h-BN (P63/mmc), +0.5% biaxial strain in the (0001) plane by non-SCC DFTB+LJ (tight binding) → CBM effective mass 0.58 m_e
KMgLaTeO6 (F-43m, #216) by DFT-LDA → CBM effective mass 0.38 m_e